Simulation summary

crystal & symmetry & case & method & remark & result \\
\hline
Li2Al2Ta2O9 & P-3c1, No. 165 & - & r²SCAN & - & net magnetization 0.00 Bohr magnetons per atom \\
RbSr3Cu11FeO16 & Cm, No. 8 & (20-3) face & r²SCAN & may be polar & surface energy per unit area 0.68 J m-2 \\
Sb7Te & P3m1, No. 156 & (10-10) face & LDA & - & surface energy per unit area 0.35 J m-2 \\
Bi2SF4 & R-3m & - & r²SCAN+rVV10 & - & enthalpy of formation -2.08 eV per atom \\
TiAl3-type VPt3 & - & (111) face & r²SCAN & - & work function φ 4.98 eV \\
Mo3NiPt2 & Pmmn & - & r²SCAN & - & volume per atom 14.4 Å³/atom \\
Ti2TcFe & P4/mmm, No. 123 & - & r²SCAN & - & maximum magnetic moment on an individual atom 1.83 μ_B; μ_0M_s 0.14 T; absolute spin polarisation at the Fermi level 38 %; energy advantage of parallel spin alignment over the best alternative arrangement 48 meV per magnetic atom \\
Ba3As2S6 & R3c, No. 161 & (11-20) face, against: CdTe & band alignment (HSE06, as a correction to r²SCAN+rVV10) & - & HSE06 conduction band offset relative to CdTe 1.94 eV; HSE06 VBO for holes coming from CdTe -0.53 eV; HSE06 limiting barrier height for carriers from CdTe -0.53 eV \\
Cu9O8(O2) & P-1, No. 2 & - & r²SCAN+U+rVV10 & - & density ρ 6.46 g/cm^3; ΔE vs. competing phases 65 meV per atom \\
Li6Ba2SrTe6 & R-3, No. 148 & - & r²SCAN+rVV10 & - & volume per atom 30.2 Å³/atom \\
Ni2Pt3 & P-1, No. 2 & (001) face, slab: large & r²SCAN & - & r2SCAN-calculated hydrogen adsorption energy ΔE_H -0.30 eV; r2SCAN-calculated sulfur adsorption energy ΔE_S -0.84 eV; r2SCAN adsorption energy of H relative to that of S 0.54 eV \\
LiGaSiO4 & Imma & interstitial H & r²SCAN & - & binding energy for single-H insertion -2.96 eV; relaxation volume of one H interstitial 3.0 Å3; change in total magnetization of the cell upon insertion of one H atom 1 μ_B \\
Y2Mg3ONSe3Br & P21/m, No. 11 & (11-3) face & r²SCAN+rVV10 & - & surface energy per unit area 0.70 J m-2 \\
LaTaNi2Si2 & P-6m2, No. 187 & - & r²SCAN & - & ΔE vs. competing phases 16 meV per atom; D(E_F) 0.38 per eV per atom \\
Sc3V11C12 & P-1 & interstitial H & r²SCAN & - & binding energy for single-H insertion 0.46 eV; relaxation volume of one H interstitial 0.6 Å3; change in total magnetization of the cell upon insertion of one H atom 0.00 μ_B \\
BaCaNI & R3m, No. 160 & - & r²SCAN & - & clamped-ion permittivity ε_∞ computed with the r2SCAN functional 5.45 \\
Rb2TlSbO3 & P213, No. 198 & - & r²SCAN & - & elastic shear modulus 13 GPa; Young's modulus E 32 GPa \\
CuZn2Al & Pmm2, No. 25 & - & r²SCAN & - & enthalpy of formation -0.05 eV per atom \\
W2Sb4O13 & P1, No. 1 & - & r²SCAN+U & - & elastic shear modulus 45 GPa; Young's modulus E 110 GPa \\
TiTa3O6 & R-3, No. 148 & (10-11) face & r²SCAN & - & surface energy per unit area 0.98 J m-2 \\
RbInO2 & C2/c, No. 15 & - & r²SCAN & - & net magnetization 0.00 Bohr magnetons per atom \\
HfAs2O7 & P21 & - & r²SCAN & - & enthalpy of formation -2.06 eV per atom \\
Sc3As & Cmcm, No. 63 & - & r²SCAN & - & B_0 75 GPa \\
TlYSe2 & P63/mmc, No. 194 & - & HSE06+D3 & - & enthalpy of formation -1.59 eV per atom \\
Li8HgSn11Br32 & C2/m & - & HSEsol & - & calculated bandgap 2.77 eV \\
YAl3C3 & R3m, No. 160 & V_Al⁰ & r²SCAN & - & M_tot(with vacancy) − M_tot(pristine) 0.00 μ_B \\
Na8Au2Te5Br2Cl28 & P-1 & - & r²SCAN+rVV10 & - & volume per atom 26.8 Å³/atom \\
Sc2Ta2W3Re2 & P-3m1, No. 164 & - & r²SCAN+rVV10 & - & enthalpy of formation 0.02 eV per atom \\
FrCdAs & P4/nmm, No. 129 & - & r²SCAN+rVV10 & - & net magnetization 0.00 Bohr magnetons per atom \\
ScTi5N3 & Pmn21, No. 31 & - & r²SCAN & - & enthalpy of formation -1.41 eV per atom \\
thoreaulite (SnTa2O6) & - & - & the study of doping limits (r²SCAN, against HSE06's band edges) & - & p-type pinning level E_pin − E_VBM 0.73 eV; n-type Fermi-level limit below E_C 0.85 eV \\
Ac2MgHfS6 & P21/c, No. 14 & - & HSE & - & calculated bandgap 3.02 eV \\